Ti₃ZnCo₂ (P4/mmm)
functional: HSE06 hybrid DFT
remark: without LO-TO splitting
top optical phonon: 293 cm-1

LaPtBiO₆ (P312)
functional: vdW-DF-cx
energy of formation: -1.64 eV/atom

Nb₂CrMn₃ (P4/mmm)
functional: r2SCAN meta-GGA
volume: 13.1 Å³/atom

ZrWSe2Te2 (P3m1)
functional: vdW-DF2
density of states within about 0.2 eV of the Fermi level: 0.394 states/eV per atom

PbZrO₃ (Imma)
functional: DFT (PBEsol)
elastic Debye temperature: 408.2 K

W₂RhCo (I4/mmm)
functional: vdW-DF-cx
volume: 13.6 Å³/atom

kesterite-type Cu₂ZnGeTe₄, +1% biaxial (110) strain at constant perpendicular cell length
functional: r2SCAN meta-GGA
mean distance to the nearest neighbour: 2.595 Å
shortest distance from Zn to its first shell of neighbours: 2.653 Å
longest distance from Zn to its first shell of neighbours: 2.659 Å

ordered In₀.₇₅Ga₀.₂₅S (R3m), in the unit cell of In₃GaSe₄
functional: rVV10
lowest optical phonon at the zone centre (negative if imaginary): 12.92 cm⁻¹